Computed values

According to r2SCAN and HSE06, Eu2Si5N8 (Pmn21) (remark: has imaginary modes) has a static dielectric constant ε0 of 15.1. According to r2SCAN, B2S6SnSr (R-3) has a static dielectric constant ε0 of 14.3. According to r2SCAN, LaMgB5O10 (lanthanum magnesium pentaborate) (P2_1/c) has a static dielectric constant ε0 of 8.9. According to r2SCAN and r2SCAN+rVV10, Ag3NbTe4 (P-43m) has a static dielectric constant ε0 of 7.7. According to r2SCAN, half-Heusler FeSbTa has a static dielectric constant ε0 of 34.2. At the r2SCAN and r2SCAN+rVV10 level, BaSe4Y2 (Cmcm) shows a static dielectric constant ε0 of 16.0. According to r2SCAN and r2SCAN+rVV10, GaInP2S8 (P222) has a static dielectric constant ε0 of 5.6. At the r2SCAN level, Sr2NH (strontium nitride hydride) (R-3m) shows a static dielectric constant ε0 of 18.3. According to r2SCAN and r2SCAN+rVV10, MgZnSe2 (Cm) has a static dielectric constant ε0 of 7.9. According to r2SCAN+U and PBEsol+U, quadruple perovskite DyCu3Fe4O12 (Im-3) has a static dielectric constant ε0 of 38.6. According to r2SCAN+rVV10 and HSE06, Br10CoY6 (P-1) has a static dielectric constant ε0 of 8.4. According to r2SCAN+rVV10 and HSE06, AgV2F12 (P-1) has a static dielectric constant ε0 of 6.4. According to r2SCAN, Ba3O2S (P-3m1) has a static dielectric constant ε0 of 43.9. At the r2SCAN and r2SCAN+rVV10 level, Rb2SeCl6 (Fm-3m) shows a static dielectric constant ε0 of 7.1. According to r2SCAN, HfLa2Se5 (Pnma) has a static dielectric constant ε0 of 21.9. At the r2SCAN level, YAgS2 (P3m1) shows a static dielectric constant ε0 of 13.4. At the r2SCAN and r2SCAN+rVV10 level, elpasolite cesium silver bismuth bromide (remark: has imaginary modes) shows a static dielectric constant ε0 of 11.3. According to PBEsol+U, B4O12SrV3 (P1) has a static dielectric constant ε0 of 17.9. At the r2SCAN level, BaO9Si3Ti (P-6c2) shows a static dielectric constant ε0 of 10.5. At the r2SCAN level, double perovskite InNbO6Sr2 (P2_1/c) shows a static dielectric constant ε0 of 24.8. As measured, InNbO6Sr2 (phase not stated) has a static permittivity of 26 (ceramic, microwave frequency). According to r2SCAN, Ti(SO4)2 (titanic sulfate) (R3) has a static dielectric constant ε0 of 15.3. According to r2SCAN and r2SCAN+rVV10, Hg2MgTe3 (Cc) has a static dielectric constant ε0 of 15.4. At the r2SCAN level, trigonal potassium hexafluorogermanate shows a static dielectric constant ε0 of 6.3. At the r2SCAN and r2SCAN+rVV10 level, ZnWO4 (zinc tungstate) (C2/c) shows a static dielectric constant ε0 of 13.5. Experimentally, ZnWO4 (P2/c) has a static permittivity of 16.6.